With HISS, we obtain for rhombohedral Mg$_5$ZnSc$_3$As$_6$ (R3) (remark: doubtful: it includes the strain energy of another functional's geometry) an energy of mixing from Mg2ScAs2 and Zn2ScAs2 in the P-3m1 structure of -4.594 meV/atom. With r2SCAN, we obtain for a (11-20)-oriented surface of rhombohedral SrAl (R-3m) (11.2 Å thin film) a surface energy of 0.73 J/m². Calculations on the (001) surface of ZrPtPd2 (Cmcm) (4.6 Å film) with HSE06 (remark: doubtful: it includes the strain energy of another functional's geometry) yield a surface energy of 1.67 J/m². With BEEF-vdW, we obtain for the (10-10) surface of Ti3Co2Cu (P-3m1) (14.5 Å film) (remark: doubtful: it includes the strain energy of another functional's geometry) a surface energy of 2.20 J/m². Calculations on Ni substituting for Hg in cinnabar-type HgSe (P3221) (1 in 12) with mBEEF (remark: doubtful: it includes the strain energy of another functional's geometry) yield a substitution energy of 1.17 eV. With r2SCAN, we obtain for a Pt substitutional on Ru ($\mathrm{Pt_{Ru}}$) (next to 4 Al and 4 Ti) in orthorhombic Ti$_3$Ru$_4$Al (Pmmm) (1/16 substitution) a lattice constant a of 3.057 Å, a lattice constant b of 4.294 Å, a lattice constant c of 8.641 Å, a mean distance from the doped site to its 8 nearest neighbours of 2.663 Å and a change in volume per atom of 0.416 %. With HSE06, we obtain for L12 Fe$_3$Pt (Pm-3m) (remark: doubtful: the cells may be in different spin or electronic states, so their differences needn't come from the stated change) a density of states within about 0.4 eV of the Fermi level of 0.632 states/eV per atom, a spin polarisation near the Fermi level of -72.72 % and a largest spin moment on one atom of 3.314 μB. Measurements on Fe3Pt (Pm-3m) find an ordered moment of 2.7 μB (Cu3Au type, for Fe, 4.2 K, atomically ordered). Calculations on a two-dimensional structure of monoclinic RhClI$_2$ (C2/m) (2-layer) with r2SCAN+D3(BJ) yield an electron affinity of 4.64 eV. Calculations on K4Li3AgTi2S8 (P1) with r2SCAN yield a volume of 24.5 Å³ per atom. Calculations on the (100) surface of TiMoVO6 (P42nm) (4.7 Å film) with LDA yield a work function of 5.39 eV. Calculations on a (110)-oriented surface of tetragonal Fe$_2$IrAl$_3$ (P4/mmm) (4.1 Å thin film) with HSE06 yield a spin polarisation near the Fermi level of 72.74 % and a largest spin moment on one atom of 3.112 μB. With BEEF-vdW, we obtain for Re incorporated on the Cu sublattice (site 1 of 2) in kesterite Cu2ZnGeS4 (I-4) (1 of 10 replaced) (remark: doubtful: it includes the strain energy of another functional's geometry) a substitution energy of 3.46 eV. With r2SCAN, we obtain for neutral antisite Au on the Al sublattice ($\mathrm{Au_{Al}}$) (site 2 of 3) in tetragonal La$_2$Au$_3$AgAl$_4$ (P-4m2) (periodic cell with 30 atoms) a density of states within about 0.4 eV of the Fermi level of 0.534 states/eV per atom. Calculations on the (10-10) surface of CdCo2F6 (P-31m) (17.9 Å film) with LDA+U yield a net magnetic moment of 0.67 μB per atom. Calculations on a (11-20) film of Y2PtTe (about 10 Å thick (on the ordered crystal's own axes), with Sn for the outermost Pt) with r2SCAN yield a density of states within about 0.2 eV of the Fermi level of 0.728 states/eV per atom. Calculations on a neutral As-site vacancy ($\mathrm{V_{As}}$) (site 1 of 2) in rhombohedral La$_8$As$_4$PSe$_3$ (R-3m) (periodic cell with 32 atoms) with HSE06 yield a density of states within about 0.4 eV of the Fermi level of 0.360 states/eV per atom.